{"compound": "amorphous InZnO_x (In/Zn = 1/3)", "system": "O atom (bonded to 4 Zn; 3.19 Å from the defect) at an O vacancy holding two H (charge +2; as one H on metal and a hydroxyl; the missing O was bonded to 4 Zn; nearest metals Zn at 1.9 Å, Zn at 1.9 Å, Zn at 2.1 Å, Zn at 3.2 Å and Zn at 3.4 Å)", "method": "DFT (r2SCAN)", "remark": "not checked against measurements; a learned potential made the glass; without the cell's charged background, about 0.2 eV higher per unit of positive charge; with the core hole its sign may differ", "initial-state oxygen 1s core-electron binding energy minus its mean value in the film without defects [eV]": 1.12, "O 1s binding energy shift without final-state effects, relative to the same atom in the absence of the defect [eV]": 0.94}
{"compound": "Ga₂O₃ (amorphous)", "system": "O atom (bonded to 3 Ga; 2.53 Å from the defect) at an O vacancy holding one H (charge -1; as H on metal; the missing O was bonded to 3 Ga; nearest metals Ga at 1.6 Å, Ga at 1.9 Å, Ga at 2.1 Å, Ga at 3.2 Å and Ga at 3.4 Å)", "method": "DFT (r2SCAN)", "remark": "not checked against measurements; a learned potential made the glass; metals trap two of the electrons; without the cell's charged background, about 0.2 eV higher per unit of positive charge; with the core hole its sign may differ", "initial-state oxygen 1s core-electron binding energy minus its mean value in the film without defects [eV]": 0.23, "O 1s binding energy shift without final-state effects, relative to the same atom in the absence of the defect [eV]": -0.04}
{"compound": "amorphous GaZnO_x (Ga/Zn = 1/1)", "system": "O atom (bonded to 1 Ga and 2 Zn; 3.14 Å from the defect) at interstitial H (charge +1; as a hydroxyl; nearest metals Zn at 2.4 Å, Zn at 2.4 Å, Zn at 2.6 Å, Ga at 2.7 Å and Zn at 2.7 Å)", "method": "DFT (r2SCAN)", "remark": "not checked against measurements; a learned potential made the glass; includes a lasting rearrangement of the glass; without the cell's charged background, about 0.2 eV higher per unit of positive charge; with the core hole its sign may differ", "initial-state oxygen 1s core-electron binding energy minus its mean value in the film without defects [eV]": -0.61, "O 1s binding energy shift without final-state effects, relative to the same atom in the absence of the defect [eV]": 0.03}
{"compound": "amorphous InGaO_x (In/Ga = 1/5)", "system": "O atom (bonded to 3 Ga; 2.91 Å from the defect) at an O vacancy holding one H (charge -1; as H on metal; the missing O was bonded to 1 In and 2 Ga; nearest metals In at 1.8 Å, Ga at 2.0 Å, Ga at 2.2 Å, Ga at 3.3 Å and Ga at 3.5 Å)", "method": "DFT (r2SCAN)", "remark": "not checked against measurements; a learned potential made the glass; metals trap two of the electrons, and in HSE06 such forms are almost never as stable as charge +1; without the cell's charged background, about 0.2 eV higher per unit of positive charge; with the core hole its sign may differ", "initial-state oxygen 1s core-electron binding energy minus its mean value in the film without defects [eV]": -0.28, "O 1s binding energy shift without final-state effects, relative to the same atom in the absence of the defect [eV]": -0.11}
{"compound": "amorphous GaZnO_x (Ga/Zn = 2/1)", "system": "O atom (bonded to 2 Ga and 1 Zn; 3.55 Å from the defect) at interstitial H (charge -1; as H on metal; nearest metals Ga at 1.6 Å, Ga at 2.5 Å, Zn at 2.6 Å, Ga at 2.9 Å and Ga at 3.1 Å)", "method": "DFT (r2SCAN)", "remark": "not checked against measurements; a learned potential made the glass; usually not the lowest form at this charge; without the cell's charged background, about 0.2 eV higher per unit of positive charge; with the core hole its sign may differ", "initial-state oxygen 1s core-electron binding energy minus its mean value in the film without defects [eV]": -0.35, "O 1s binding energy shift without final-state effects, relative to the same atom in the absence of the defect [eV]": -0.46}
{"compound": "amorphous InZnO_x (In/Zn = 1/1)", "system": "O atom (bonded to 1 In and 2 Zn; 3.56 Å from the defect) at an O vacancy (charge +2; the missing O was bonded to 1 In and 2 Zn; nearest metals Zn at 2.0 Å, In at 2.1 Å, Zn at 2.4 Å, Zn at 3.4 Å and Zn at 3.4 Å)", "method": "DFT (r2SCAN)", "remark": "not checked against measurements; a learned potential made the glass; includes a lasting rearrangement of the glass; without the cell's charged background, about 0.2 eV higher per unit of positive charge; with the core hole its sign may differ", "initial-state oxygen 1s core-electron binding energy minus its mean value in the film without defects [eV]": -0.38, "O 1s binding energy shift without final-state effects, relative to the same atom in the absence of the defect [eV]": 0.02}
{"compound": "amorphous indium gallium zinc oxide with an atomic ratio of In:Ga:Zn = 1:2:1", "system": "O atom (bonded to 1 In, 2 Ga and 1 Zn; 2.86 Å from the defect) at an O vacancy holding two H (charge 0; as two H on metals; the missing O was bonded to 1 In, 1 Ga and 1 Zn; nearest metals Zn at 1.8 Å, Ga at 2.1 Å, In at 2.6 Å, Ga at 3.1 Å and Ga at 3.2 Å)", "method": "DFT (r2SCAN)", "remark": "not checked against measurements; a learned potential made the glass; with the core hole its sign may differ", "initial-state oxygen 1s core-electron binding energy minus its mean value in the film without defects [eV]": 0.39, "O 1s binding energy shift without final-state effects, relative to the same atom in the absence of the defect [eV]": 0.11}
{"compound": "amorphous In-Zn oxide (In:Zn = 5:1)", "system": "O atom (bonded to 2 In and 1 Zn; 1.56 Å from the defect) at interstitial H (charge -1; as a hydroxyl; nearest metals Zn at 2.3 Å, Zn at 2.6 Å, In at 2.7 Å, In at 2.7 Å and In at 3.0 Å)", "method": "DFT (r2SCAN)", "remark": "not checked against measurements; a learned potential made the glass; it may ionize in a larger cell; metals trap two of the electrons, and in HSE06 such forms are almost never as stable as charge +1; includes a lasting rearrangement of the glass; without the cell's charged background, about 0.2 eV higher per unit of positive charge; with the core hole its sign may differ", "initial-state oxygen 1s core-electron binding energy minus its mean value in the film without defects [eV]": -0.20, "O 1s binding energy shift without final-state effects, relative to the same atom in the absence of the defect [eV]": 0.22}
{"compound": "amorphous indium gallium zinc oxide with an atomic ratio of In:Ga:Zn = 2:1:2", "system": "O atom (bonded to 1 In, 1 Ga and 1 Zn; to 2 In, 1 Ga and 1 Zn without the defect; 2.38 Å from the defect) at an O vacancy holding one H (charge +1; as H on metal; the missing O was bonded to 2 In and 1 Zn; nearest metals In at 2.1 Å, Zn at 2.5 Å, Zn at 2.6 Å, In at 2.7 Å and Zn at 3.2 Å)", "method": "DFT (r2SCAN)", "remark": "not checked against measurements; a learned potential made the glass; without the cell's charged background, about 0.2 eV higher per unit of positive charge; with the core hole its sign may differ", "initial-state oxygen 1s core-electron binding energy minus its mean value in the film without defects [eV]": -0.14, "O 1s binding energy shift without final-state effects, relative to the same atom in the absence of the defect [eV]": -0.19}
{"compound": "amorphous indium gallium zinc oxide with an atomic ratio of In:Ga:Zn = 5:1:6", "system": "O atom (bonded to 2 In and 1 Zn; to 3 In and 1 Zn without the defect; 2.80 Å from the defect) at an O vacancy with one H 2.4 Å away (charge -1; as H on metal; the missing O was bonded to 1 In and 2 Zn; the metals nearest to the vacant site are Zn at 1.5 Å, Zn at 1.6 Å, In at 2.4 Å, Zn at 2.8 Å and Zn at 2.9 Å)", "method": "DFT (r2SCAN)", "remark": "not checked against measurements; a learned potential made the glass; it may ionize in a larger cell; metals trap two of the electrons, and in HSE06 such forms are almost never as stable as charge +1; without the cell's charged background, about 0.2 eV higher per unit of positive charge; with the core hole its sign may differ", "initial-state oxygen 1s core-electron binding energy minus its mean value in the film without defects [eV]": 0.29, "O 1s binding energy shift without final-state effects, relative to the same atom in the absence of the defect [eV]": 0.20}
{"compound": "amorphous In-Ga oxide (In:Ga = 1:2)", "system": "O atom (bonded to 1 In and 2 Ga; 3.08 Å from the defect) at interstitial H (charge -1; as a hydroxyl; nearest metals Ga at 2.5 Å, Ga at 2.6 Å, In at 2.7 Å, In at 3.2 Å and Ga at 3.2 Å)", "method": "DFT (r2SCAN)", "remark": "not checked against measurements; a learned potential made the glass; metals trap two of the electrons, and in HSE06 such forms are almost never as stable as charge +1; without the cell's charged background, about 0.2 eV higher per unit of positive charge; with the core hole its sign may differ", "initial-state oxygen 1s core-electron binding energy minus its mean value in the film without defects [eV]": 0.52, "O 1s binding energy shift without final-state effects, relative to the same atom in the absence of the defect [eV]": -0.30}
{"compound": "amorphous indium gallium zinc oxide with an atomic ratio of In:Ga:Zn = 2:3:1", "system": "O atom (bonded to 2 In and 2 Ga; to 1 In and 2 Ga without the defect; 3.95 Å from the defect) at an O vacancy (charge 0; the missing O was bonded to 2 In, 1 Ga and 1 Zn; nearest metals Zn at 1.4 Å, In at 1.8 Å, In at 2.3 Å, Ga at 2.7 Å and Ga at 3.8 Å)", "method": "DFT (r2SCAN)", "remark": "not checked against measurements; a learned potential made the glass; with the core hole its sign may differ", "initial-state oxygen 1s core-electron binding energy minus its mean value in the film without defects [eV]": 0.03, "O 1s binding energy shift without final-state effects, relative to the same atom in the absence of the defect [eV]": 0.25}
{"compound": "amorphous indium gallium zinc oxide with an atomic ratio of In:Ga:Zn = 1:3:2", "system": "O atom (bonded to 1 In, 1 Ga and 1 Zn; 3.25 Å from the defect) at interstitial H (charge -1; as a hydroxyl; nearest metals Zn at 2.7 Å, Ga at 2.7 Å, Ga at 2.9 Å, In at 2.9 Å and Ga at 3.2 Å)", "method": "DFT (r2SCAN)", "remark": "not checked against measurements; a learned potential made the glass; metals trap two of the electrons, and in HSE06 such forms are almost never as stable as charge +1; without the cell's charged background, about 0.2 eV higher per unit of positive charge; with the core hole its sign may differ", "initial-state oxygen 1s core-electron binding energy minus its mean value in the film without defects [eV]": 0.29, "O 1s binding energy shift without final-state effects, relative to the same atom in the absence of the defect [eV]": 0.04}
{"compound": "amorphous InGaZnO₄ with a low mass density of 5.24 g cm⁻³", "system": "O atom (bonded to 1 In, 1 Ga and 1 Zn; 2.90 Å from the defect) at an O vacancy with one H 2.8 Å away (charge -1; as H on metal; the missing O was bonded to 2 Ga and 2 Zn; the metals nearest to the vacant site are Ga at 1.5 Å, Ga at 1.6 Å, Zn at 2.5 Å, Zn at 2.8 Å and Ga at 3.6 Å)", "method": "DFT (r2SCAN)", "remark": "not checked against measurements; a learned potential made the glass; metals trap two of the electrons, and in HSE06 such forms are almost never as stable as charge +1; without the cell's charged background, about 0.2 eV higher per unit of positive charge; with the core hole its sign may differ", "initial-state oxygen 1s core-electron binding energy minus its mean value in the film without defects [eV]": -0.45, "O 1s binding energy shift without final-state effects, relative to the same atom in the absence of the defect [eV]": -0.16}
{"compound": "amorphous indium gallium zinc oxide with an atomic ratio of In:Ga:Zn = 4:1:1", "system": "O atom (bonded to 3 In and 1 Zn; 3.00 Å from the defect) at an O vacancy (charge 0; the missing O was bonded to 3 In; nearest metals In at 1.7 Å, In at 2.1 Å, In at 2.5 Å, In at 3.1 Å and In at 3.1 Å)", "method": "DFT (r2SCAN)", "remark": "not checked against measurements; a learned potential made the glass; it may ionize in a larger cell; with the core hole its sign may differ", "initial-state oxygen 1s core-electron binding energy minus its mean value in the film without defects [eV]": 0.08, "O 1s binding energy shift without final-state effects, relative to the same atom in the absence of the defect [eV]": -0.14}
{"compound": "a-HfO₂/a-InGa₃Zn₂O₈ stack", "system": "model's only O atom bonded to two Hf and one In in the amorphous HfO2 in a stack", "method": "PBEsol on HSE06 geometries", "remark": "atoms' shifts narrowly missed their lab check; one small model of the interface", "O 1s initial-state CLS with respect to the average line position in the a-HfO₂ interior [eV]": -0.17}